Calculated properties

rev-vdW-DF2 predicts that an ordered monolayer of the thiol C2H6S (R-SH → RS* + ½ H2, R = ethyl) on bare Co(0001) (3.81 molecules per nm², 1 per cell) has a mean molecule–substrate bond count of 3 per molecule and an average S–Co bond length (molecule–surface) of 2.23 Å.